First-principles data

Crystal & Symmetry & System & Method & Remark & Result \\
\hline
H_i in a-In-Ge-O (In:Ge = 5:1) & - & - & HSE06 + transition-state theory with r²SCAN prefactors & a learned potential made the glass; the activation energy is too high, to judge by measurements on In-Ga-Zn oxides & standard deviation across samples of the Arrhenius activation energy of defect diffusion, charge state +1, 100 to 400 °C 0.19 eV \\
initially bare 4H-SiC(11-20), after adsorbing 29.8 O per nm² & - & reaction 1/2 O2(g) → O(surface), 1.07 nm² cell & rev-vdW-DF2//r²SCAN+rVV10 & r2SCAN+rVV10 missed its lab check on metals; a rebuilt layer, which a real surface needn't reach & average reaction energy from zero to this coverage -3.38 eV; average ΔE of reaction over the coverage range from 22.4 per nm² to the present coverage -3.01 eV \\
cubic TaC & Fm-3m & K substitutional on Ta, element-rich limits at μi = μi(pure element) or where a vacancy formation energy reaches zero, other compounds neglected & PBEsol on r²SCAN geometries & not checked against measurements & defect formation energy of dissolved K, Ta-rich chemical potentials, bulk K reference 5.93 eV; defect formation energy of dissolved K, C-rich chemical potentials, bulk K reference 5.50 eV \\
vapor-phase Si2H6 addition to VOCl3 producing V(SiH3O)(SiH3)Cl3 & - & - & r²SCAN-D4//ωB97X-D3(BJ) & not checked against measurements; a species has a lower, rearranged form & ΔrH(298 K) -1.5 kJ mol⁻¹ \\
cadmoselite (CdSe) & - & interstitial K atom, with Δμ_K = 0 eV relative to the elemental phase & r²SCAN+rVV10 with HSE06 band edges + a hydrogenic model with r²SCAN's band mass & a lower state may be missing; not checked against measurements & formation energy in the 0 charge state with the Fermi level at the valence band maximum -0.43 eV \\
reaction Ru(acac)3* → Ru(acac)2* + acac* on Ru(10-15) predosed with 5.9 NH per nm² & - & 1.69 nm² cell, acac: acetylacetonate & RPBE//rev-vdW-DF2 & the layer rearranges into a higher form than its reference, and a lower one may exist; the search may have missed a lower arrangement of the layer; the reactant is unbound in this method, so this means little & barrier height from the adsorbed reactant to the transition state 0.28 eV \\
amorphous In-Ga-O with In:Ga = 1:2 & - & O atom (bonded to 1 In and 3 Ga; 3.89 Å from the defect) at interstitial H (charge +1; as a hydroxyl; nearest metals Ga at 2.3 Å, Ga at 2.4 Å, In at 2.8 Å, Ga at 3.0 Å and Ga at 3.0 Å) & r2SCAN & not checked against measurements; a learned potential made the glass; without the cell's charged background, about 0.2 eV higher per unit of positive charge; with the core hole its sign may differ & initial-state chemical shift of the O 1s binding energy from its mean in the defect-free film 0.32 eV; initial-state ΔBE(O 1s) vs. the same atom without the defect 0.15 eV \\
zincite (ZnO) & - & Ru substitutional on Zn, charge 0, spin 2, about Cs symmetry, nucleus: Ru with 4 O at 2.08 to 2.21 Å, part of the defect and with the most spin & PBEsol on HSE06 geometries & transition-metal guests' couplings missed their lab check; the orbital term is left out, and may be large & ¹⁰¹Ru Fermi-contact hyperfine parameter 41.4 MHz; axial component b of the ¹⁰¹Ru hyperfine tensor (A∥ = A_iso + 2b) -7.42 MHz \\
gas-phase dissociative ionization e⁻ + GaCl2(iPr-amd) → GaCl(iPr-amd)⁺ + Cl + 2 e⁻ & - & iPr-amd: N,N'-diisopropylacetamidinato & B2GP-PLYP-D3(BJ)//ωB97X-D3(BJ) & not checked against measurements & thermochemical threshold at 0 K 10.38 eV \\
hexagonal La2O3 & P-3m1 & Sn substitutional on La, charge 0, spin 1/2, about C3v symmetry, nucleus: O with 4 La at 2.36 to 2.47 Å, 3.95 Å from the atom with the most spin & r²SCAN on HSE06 geometries & this charge is never the stable one; in a test radical the isotropic part was over 25% off the all-electron value & isotropic ¹⁷O HFCC -3.74 MHz; ¹⁷O anisotropic HFCC A_aniso (A∥ = A_iso + 2A_aniso) -1.98 MHz \\
amorphous In-Ga-Zn-O (In:Ga:Zn = 1:4:1) & - & O atom (neighbours Ga at 1.91 Å (which has 6 O), Zn at 1.99 Å (5 O), In at 2.10 Å (6 O)), quenched sample no. 4, free of defects, convolved with a 1 eV broadening function, energies calibrated on the observed peak of ZnO & LAK with a full core hole on r²SCAN geometries & not checked against measurements; a learned potential made the glass & oxygen K-edge photoabsorption cross section at peak 1 of 2 0.87 Mb; oxygen K-edge photoabsorption cross section at peak 2 of 2 0.79 Mb \\
gaseous GeEt3Cl & - & name: chlorotriethylgermane & G0W0@ωB97X-D3(BJ)//ωB97X-D3(BJ) & not checked against measurements & ionization energy of occupied level 11, counted from the highest, degenerate levels grouped 20.3 eV; ionization energy of occupied level 12, counted from the highest, degenerate levels grouped 20.8 eV; ionization energy of occupied level 13, counted from the highest, degenerate levels grouped 24.0 eV; ionization energy of occupied level 14, counted from the highest, degenerate levels grouped 24.1 eV; ionization energy of occupied level 15, counted from the highest, degenerate levels grouped 24.5 eV \\
homogeneous gas-phase protolytic reaction between SiHFI2 and HF producing SiF2I2 and H2 & - & - & PW6B95-D3(BJ)//ωB97X-D3(BJ) & - & ΔrH(298 K) -128.5 kJ mol⁻¹ \\
IrH(PF3)4* → Ir(PF3)4* + H* on Ir(111) precovered with 5.6 CO/nm² & - & supercell area of 1.61 nm² & rev-vdW-DF2 & this method missed its lab check on clean surfaces' barriers; an adsorbed state may be short-lived; the barrier may be too high, as the path starts above the reactants' lowest state & barrier height from the adsorbed reactant to the transition state 1.19 eV \\
interstitial O near the interface of amorphous HfO2 on amorphous In2O3 & - & 6.9 Å into the amorphous In2O3 from interface 1, bonded to 2 O at charge +2, bonded to 4 In at charge -2 & HSE06 & one site in one model; a metastable level; the glass itself may hold the carrier; its depth differs with its charge; this method missed its lab check; includes rebonding & vertical transition level relative to the a-In2O3 valence band maximum, q = -1 → -2 3.00 eV; ionic relaxation energy in charge state -2 after a vertical transition from charge state -1 1.80 eV; vertical transition level relative to the a-In2O3 valence band maximum, q = -2 → -1 0.22 eV; ionic relaxation energy in charge state -1 after a vertical transition from charge state -2 0.97 eV; mass-weighted structural difference between the equilibrium geometries in charge states -1 and -2 10.8 amu^½ Å \\
N2H4(ads) on Rh(111) at a preadsorbed hfac coverage of 1.3 nm⁻² & - & 1.57 nm² cell, hfac: hexafluoroacetylacetonate & RPBE//rev-vdW-DF2 & the same calculation in rev-vdW-DF2 missed its lab check on clean surfaces; the clean surface's cell may differ in width & ΔE_ads relative to the clean surface (positive = weaker adsorption) -0.50 eV \\